First-principles data

Within r²SCAN+rVV10, the band of the Si-O stretch of OH bonded to Si (one mode per cell) at the reacting site after the step O-H* + SiPh(OMe)3 → O-SiPh(OMe)2* + MeOH on amorphous SiO2 slab bearing 4.1 OH per square nanometer of surface (A_cell = 1.5 nm²) (remark: such values missed their lab check in r2SCAN+rVV10; one small patch, and a learned potential made the glass; the product may have lower forms) is found to have a harmonic vibrational wavenumber ν̃ of 967 cm-1 and an ω_harm (D in place of H) of 979 cm-1.